Computed values

1. Hf4CN3 (P-3m1): r²SCAN crystal density 13.22 g/cm³, energy above the lowest-energy combination of other phases 155 meV/atom, cohesive energy (E_coh) 7.52 eV/atom, N(E_F) 0.19 per eV per atom
2. Re2WBaN6 (Amm2): r²SCAN crystal density 8.99 g/cm³, energy above the lowest-energy combination of other phases 99 meV/atom, cohesive energy (E_coh) 5.79 eV/atom, N(E_F) 0.51 per eV per atom